* a single Ag adatom on Ir(110): RPBE (remark: the same calculation in r2SCAN+rVV10 missed its lab check on barriers) activation energy for adatom hopping along the easiest direction 0.357 eV, E$_{a}$ for hopping along the second-fastest diffusion direction 0.671 eV, surface exchange barrier 1.289 eV
* single Sn atom adsorbed on Si(111) with a monolayer of F (one atop each top-layer Si atom): rev-vdW-DF2 (remark: the same calculation in r2SCAN+rVV10 missed its lab check on barriers; a lower route may have been missed; a lower site may have been missed; the adatom is metastable, as it's lower once it enters or rearranges the surface; it may sink or react before it hops; an idealized termination) activation energy for adatom hopping along the easiest direction 0.147 eV